PET-OMat-S (machine-learned potential) predicts that InAlPSb (Pmm2, no. 25) (remark: without LO-TO splitting) has a highest-frequency Γ mode without LO–TO splitting of 352 cm⁻¹.